crystal & system & theory & remark & local cation–anion polar displacement normal to the interface at cation plane 1 [Å] & local cation–anion polar displacement normal to the interface at cation plane 2 [Å] & local cation–anion polar displacement normal to the interface at cation plane 3 [Å] & local cation–anion polar displacement normal to the interface at cation plane 4 [Å] & local cation–anion polar displacement normal to the interface at cation plane 5 [Å] & local cation–anion polar displacement normal to the interface at cation plane 6 [Å] \\
\hline
a shorted capacitor of wurtzite Al0.75Y0.25N (0001) between N-ended HfN(111) electrodes & 8 cation planes thick, ordered alloy with zigzag chains of the rarer cation, rock-salt HfN strained to fit the film, abrupt single-domain model, planes counted from the interface that the polarization points away from & r2SCAN+rVV10 & not checked against measurements; an electrode reconstructed & 0.41 & 0.54 & 0.56 & 0.55 & 0.55 & 0.56 \\